Simulation summary

## fluorite-type AuIn$_2$, chromium-on-gold substitution (Cr$_\text{Au}$), 1 in 8
HSE06 results
energy of substitution: 1.3 eV

## akimotoite (MgSiO3) in R-3, Pd substituting for Mg, 1 in 8
PBEsol+DMFT results
long-time d-shell moment in the paramagnet (maximum over sites): 1.653 μ_B
maximum instantaneous local moment of a d shell: 1.735 μ_B